At the evGW0@r2SCAN level, C10H10F4N2Pt (C2/m) shows a calculated lowest direct bandgap of 3.249 eV.

According to PET-OMAD-S (machine-learned potential), Ta3MoC4 (I4/mmm) has a stiffness matrix element C44 of 107.9 GPa, a VRH Poisson's ratio of 0.289, a polycrystalline longitudinal elastic wave velocity vl of 6.245 km s⁻¹, a transverse sound velocity vt of the polycrystalline aggregate of 3.403 km s⁻¹ and a Debye temperature from elastic constants of 511.9 K.

At the r2SCAN meta-GGA level, Hg3ZnSe2Te2 (Pmm2) shows a VRH shear modulus G of 15.53 GPa, an E_VRH of 41.97 GPa, a VRH Poisson's ratio of 0.351, a polycrystalline longitudinal elastic wave velocity vl of 3.038 km s⁻¹, a transverse sound velocity vt of the polycrystalline aggregate of 1.455 km s⁻¹ and a Debye temperature from elastic constants of 155.8 K.

At the DFT-LDA level, cubic Mn3B7O13Br boracite (120-degree spin ordering) shows a net magnetic moment μ of 0.00 μB/atom.

At the MACE-MPA-0 (machine-learned potential) level, Cu2In2SnSb (R3m) shows a minimum optical phonon frequency ω_min at the Γ point (imaginary modes negative) of 45.17 cm^-1.

At the GGA-PBEsol level, In4Sb3PS4 (Cm) shows a lattice parameter a of 8.944 Å, a cell parameter along the b axis of 8.077 Å, a lattice parameter c of 9.101 Å, a ρ of 5.415 g/cm^3, a nearest-neighbor distance averaged over all atoms of 2.547 Å and a conventional unit cell angle β of 113.4 degrees.

At the M06 level, CaZrSeO6 (P312) (biaxial ε∥ = +1.6%, (11-20) plane) shows a calculated bandgap energy of 4.67 eV.

According to r2SCAN meta-GGA, Mg2Lu2O5 (P6_3/mmc) has a ρ of 6.507 g/cm^3, a nearest-neighbor distance averaged over all atoms of 2.035 Å, a lattice parameter a of 3.501 Å, a lattice parameter c of 23.02 Å and a mean distance between the Lu site and its first-shell neighbors of 2.198 Å.

At the WC level, Sc2MoO6 (I-42m) shows a stiffness matrix element C13 of 119.8 GPa, a stiffness matrix element C33 of 258.2 GPa, a stiffness matrix element C44 of 51.06 GPa, a VRH Poisson's ratio of 0.347, a polycrystalline longitudinal elastic wave velocity vl of 7.345 km s⁻¹ and a transverse sound velocity vt of the polycrystalline aggregate of 3.554 km s⁻¹.

At the GGA-PBEsol level, CdZn3O4 (R-3m) shows a minimum optical phonon frequency ω_min at the Γ point (imaginary modes negative) of 79.36 cm^-1, a strong-absorption onset (α = 10 μm⁻¹) of 2.500 eV, a reflectance at 589 nm of 21.07 %, a RI at 589 nm of 2.654, a k (589 nm) of 0.315 and a RI at 193 nm of 2.253.

At the WC level, Zn4O3Te (I-42m) (remark: doubtful: it includes the strain energy of another functional's geometry) shows a ΔHf of -1.01 eV/atom.

At the HSE06 hybrid DFT level, CdHfF6 (Fm-3m) shows a strong-absorption onset (α = 10 μm⁻¹) of 9.018 eV, a reflectance at 589 nm of 2.439 %, a RI at 589 nm of 1.370, a k (589 nm) of 0.000, a RI at 193 nm of 1.456 and a k (193 nm) of 0.000.

At the GGA-PBEsol level, In2Al2PSb3 (P4mm) (on the lattice of In2Ga2PSb3) shows an electronic DOS in a window of about ±0.2 eV centered on the Fermi energy of 0.463 states/eV per atom.

At the r2SCAN meta-GGA level, CaSbO3 (R-3) (in the CaBiO3 lattice) shows an average electron effective mass of 0.47 m0.

According to GGA-PBEsol, ordered Hf1.5Ti0.5Fe (Amm2) has a net magnetic moment μ of 0.12 μB/atom.

At the PET-OMat-S (machine-learned potential) level, Sc2CoRh3Sn2 (Fmmm) (uniaxial [100] strain of +3%) shows a strain energy of 5.129 meV/atom and a longitudinal stress in uniaxial tension (+) or compression (−) of 3.357 GPa.